First-principles data

K2NaNpF6 (P21/c) was studied in DFT (r2SCAN), where its magnetization M equals 0.4 μB per atom.
Within DFT (r2SCAN), MnAuZn (P-62m) is found to have a magnetization M of 1.4 μB per atom.
tetragonal Pd6TiZr (P4/mmm) was studied in DFT (r2SCAN), where its magnetization M equals 0.0 μB per atom.
Within DFT (r2SCAN), monoclinic Bi2CuO6Ru (P21/c) is found to have a magnetization M of 0.0 μB per atom.
TiVRhGa (F-43m) was studied in DFT (r2SCAN), where its magnetization M equals 0.8 μB per atom.
monoclinic CoF8Sb2 (C2/m) was studied in r2SCAN+U+rVV10, where its magnetization M equals 0.3 μB per atom.
Within r2SCAN+rVV10, C12H12Cu2O4S4 (P21/c) is found to have a magnetization M of 0.0 μB per atom.
Within r2SCAN+rVV10, rhombohedral Te6Ti3V (R-3) is found to have a magnetization M of 0.5 μB per atom.
monoclinic Cl8K2Pu3 (C2/m) was studied in r2SCAN+rVV10, where its magnetization M equals 1.4 μB per atom.
orthorhombic Al5CeCu2 (Immm) was studied in DFT (r2SCAN), where its magnetization M equals 0.1 μB per atom.
Within DFT (r2SCAN), NaO2 (Pnnm) is found to have a magnetization M of 0.0 μB per atom.
Within r2SCAN+U, rhombohedral C2CrKO6 (R-3) is found to have a magnetization M of 0.3 μB per atom.
Within DFT (r2SCAN), rhombohedral Na3Np3PuS8 (R-3m) is found to have a magnetization M of 1.1 μB per atom.
trigonal Br6CuOsTl (P312) was studied in r2SCAN+rVV10, where its magnetization M equals 0.2 μB per atom.
Within DFT (r2SCAN), KCu2SnF8 (P-1) is found to have a magnetization M of 0.1 μB per atom.
trigonal Cl6MnNpTl (P-31c) was studied in r2SCAN+U+rVV10, where its magnetization M equals 0.1 μB per atom.